Formula & Symmetry & Method & Sommerfeld coefficient γ in r2SCAN [mJ/(mol K²)] \\
\hline
Li3Pd2H5 & Immm, orthorhombic & r2SCAN with the coupling to phonons & 4.35 \\
La2Ru4BP3 & P4mm, tetragonal & r2SCAN with the coupling to phonons & 19.43 \\
CaPdSi3 & I4mm, tetragonal & r2SCAN with the coupling to phonons & 5.65 \\
ZrTi2Tc2 & I4/mmm, tetragonal & r2SCAN with the coupling to phonons & 15.82 \\
Pt2PbBi & P-6m2, hexagonal & r2SCAN with the coupling to phonons & 5.96 \\
Sr2NiCu & P63/mmc, hexagonal & r2SCAN with the coupling to phonons & 8.29 \\
TiAl3-type HfGa3 & - & r2SCAN with the coupling to phonons & 2.89 \\
1T-rhodium ditelluride & - & r2SCAN with the coupling to phonons & 7.54 \\